Compound & Space group & Case & Theory & Remark & Result \\
\hline
gaseous Pd(OH)(dmap) & - & name: (1-dimethylamino-2-propoxo)(hydroxo)palladium & ωB97M-V//ωB97X-D3(BJ) & - & contribution of oxygen 2p atomic orbitals to the molecular orbital that loses an electron on vertical ionization 64 %; contribution of palladium 4d atomic orbitals to the molecular orbital that loses an electron on vertical ionization 24 %; contribution of hydrogen 1s atomic orbitals to the molecular orbital that loses an electron on vertical ionization 6 %; root-mean-square orbital radius r_rms of the electron removed by vertical ionization 1.6 Å \\
subsurface P_i in IrSi(011) (Si termination) & - & b < a < c setting, P coverage 1.3 nm⁻², lowest-energy site ≤ 2.15 Å deep & rev-vdW-DF2 & a host atom moved far off its site; metastable, as a structure with a displaced host atom lies over 1 eV lower & height of the phosphorus atom over the uppermost atoms of the pristine surface -1.50 Å; minimum P–Ir interatomic distance 2.18 Å; minimum P–Si interatomic distance 2.37 Å; P Bader charge -0.13 e \\
cubic NiAl intermetallic & Pm-3m & under uniaxial strain perpendicular to (110), in-plane lattice parameters fixed & r2SCAN meta-GGA & past the first instability in r2SCAN & shortest interatomic distance d(Al–Al) at the highest stress for pairs that were neighbours before straining 2.86 Å; longest Al–Al bond length at peak stress (bonds as defined in the unstrained crystal) 3.18 Å \\
w-AlN & - & Vac_Al-Ge_Al complex, charge -1, spin 1/2, about Cs symmetry, nucleus: Al with 4 N at 1.87 to 1.93 Å, 1.87 Å from the atom with the most spin, mean of 2 alike & HSE06 hybrid DFT & - & ²⁷Al CQ 6.70 MHz; asymmetry of the EFG tensor 0.10; Voronoi spin population of the atom -0.002 electrons; s contribution to the site's PAW-sphere spin magnetisation -0.003 electrons; p-orbital spin population in the atom's PAW sphere -0.006 electrons; d contribution to the site's PAW-sphere spin magnetisation 0.003 electrons \\
w-GaN:Gd with Gd at 33.3% of cation sites & - & (0001) thin film, -1% epitaxial strain, one Ga32Gd16N48 SQS supercell, lowest unconstrained path found for ferroelectric switching of 48 f.u. & DFT-LDA & not checked against measurements; may be too low & ΔEsw (switching barrier) 52.0 meV per formula unit \\
Ga-Zn-O in the amorphous phase (Ga:Zn at. ratio 5:1) & - & Ga atom (bonded to 4 O; 3.93 Å from the defect) at interstitial H (charge -1; as a hydroxyl; nearest metals Ga at 2.5 Å, Ga at 2.8 Å, Ga at 2.8 Å, Ga at 2.8 Å and Zn at 3.2 Å) & r2SCAN meta-GGA & not checked against measurements; a learned potential made the glass; metals trap two of the electrons; without the cell's charged background, about 0.2 eV higher per unit of positive charge; with the core hole its sign may differ & initial-state contribution to the Ga 1s binding energy shift from the average over Ga atoms in the defect-free film -0.19 eV; initial-state Ga 1s core-level binding energy shift relative to the same atom in the defect-free structure -0.24 eV \\
hexagonal Ta2AlC (tantalum aluminum carbide) & P63/mmc & B bound to the C vacancy, B coordinated by 6 Ta & RPBE on rescaled r2SCAN geometries & not checked against measurements; the lowest interstitial has a host atom off its site, which may take a high barrier to reach; in the undisturbed crystal it would dissolve less, bind to vacancies more strongly and perhaps move faster & interstitial B–vacancy binding energy without zero-point correction (positive = attractive) 2.88 eV; trapping energy of interstitial boron at the vacancy (positive if trapping is favourable, including r2SCAN zero-point energy) 2.87 eV \\
clean, dimerized Si0.5Ge0.5(100) with p(2x2) dimer buckling & - & O atom (bonded to 2 H, and to Si of the surface) of intact adsorbed H2O, adsorption density 0.82 nm⁻² & PBEsol ΔSCF on r2SCAN+rVV10 geometries & one random arrangement of the alloy & O 1s core-level binding energy (CLBE, from the surface's pre-adsorption vacuum level, aligned to one measured peak) 539.66 eV \\
Janus monolayer of SnS-type PbGeTe2 with the GeTe half above and the PbTe half below & - & optimized from a polar starting geometry & DFT (PBEsol) & not checked against measurements & metal-ion effective charge averaged over its polar off-centering 5.7 e \\
wurtzite GaN & - & Vac_N-P_N complex, charge -1, Cs symmetry, local vibrational mode: the 2nd highest of 3, in a phonon gap & r2SCAN meta-GGA & - & proportion of the vibrational mode's kinetic energy localised on the phosphorus of the defect 0.75; kinetic energy fraction of the mode localized on the larger contributor of the 2 Ga neighbors at 2.24 Å from the defect P 0.15; fraction of the mode's kinetic energy on a Ga atom 2.24 Å from the defect's P atom (smaller fraction of 2 such atoms) 0.07; angle between the c axis and the displacement of the defect P atom 78 deg \\
a-InGaZnO (In:Ga:Zn = 2:1:1) & - & O atom (neighbours Zn at 2.09 Å (which has 4 O), In at 2.11 Å (5 O), Zn at 2.27 Å (5 O), In at 2.28 Å (6 O)), quenched sample no. 5, free of defects, convolved with a 1 eV broadening function, energies calibrated on the observed peak of ZnO & r2SCAN with a full core hole & such values missed their lab check; a learned potential made the glass & photon energy at which the O K-edge absorption cross section first reaches 0.25 Mb 530.88 eV; intensity-weighted mean energy of the O K-edge absorption (528–548 eV) 537.98 eV; O K-edge XAS peak position (1st of 2 peaks) 534.3 eV; O K-edge absorption peak energy (2nd of 2 peaks) 537.5 eV \\
rutile GeO2 & - & Vac_Ge-Sb_Ge complex, most stable geometry for each charge state & DD-r2SCAN & not checked against measurements & defect relaxation volume in charge state -2 at EF = E_VBM 11.8 Å³; defect relaxation volume in charge state -2 at EF = E_CBM -4.9 Å³ \\
In-Ga-O in the amorphous phase (In:Ga at. ratio 1:5) & - & Ga atom (bonded to 4 O; 2.87 Å from the defect) at an O vacancy (charge 0; the missing O was bonded to 3 Ga; nearest metals Ga at 1.5 Å, Ga at 1.8 Å, Ga at 2.4 Å, Ga at 2.9 Å and In at 3.6 Å) & HSE06 on r2SCAN geometries & such values missed their lab check; a learned potential made the glass & nuclear quadrupole coupling constant C_Q of ⁷¹Ga 14.0 MHz \\
In-Zn-O in the amorphous phase (In:Zn at. ratio 1:2) & - & Zn atom (bonded to 4 O and 1 H; to 5 O without the defect; 1.94 Å from the defect) at an O vacancy holding one H (charge -1; as H on metal; the missing O was bonded to 2 In and 2 Zn; nearest metals In at 1.9 Å, Zn at 2.1 Å, Zn at 2.1 Å, In at 2.2 Å and Zn at 3.5 Å) & HSE06 on r2SCAN geometries & such values missed their lab check; a learned potential made the glass; it may ionize in a larger cell; metals trap two of the electrons, and in HSE06 such forms are almost never as stable as charge +1 & ⁶⁷Zn quadrupole coupling constant (C_Q) 21.5 MHz \\
Si on Ga's site with added H near the interface of pseudomorphic Al0.25Ga0.75N on GaN(0001) & - & 3.6 Å into the GaN from interface 1, the Ga face, (0001), of GaN against Al0.25Ga0.75N & HSE06 hybrid DFT & one site in one model; one charge is only metastable; the passivant doesn't stay bonded at the defect; this method missed its lab check & (+2/+1) charge transition level above the VBM of GaN 3.46 eV \\
In-Ga-O in the amorphous phase (In:Ga at. ratio 2:1) & - & O atom (neighbours Ga at 1.88 Å (which has 4 O), In at 2.09 Å (5 O), In at 2.13 Å (5 O); 2.59 Å from the defect) at an O vacancy (charge +2; the missing O was bonded to 4 In; nearest metals In at 2.1 Å, In at 2.2 Å, In at 2.4 Å, In at 2.7 Å and In at 3.2 Å) & r2SCAN ΔSCF & not checked against measurements; a learned potential made the glass; without the cell's charged background, about 0.2 eV higher per unit of positive charge & ΔEB(O 1s) with respect to the pristine-film O average 0.34 eV \\